First-principles data

We ran DFT (PBE) on cubic Ni2LaPbS6 (space group Fm-3m) and found that its Poisson's ratio (Hill) is 0.429, its polycrystalline longitudinal sound velocity is 4.304 km s⁻¹, its transverse elastic wave velocity in the polycrystal is 1.521 km s⁻¹ and its Debye temperature from elastic constants is 192.2 K.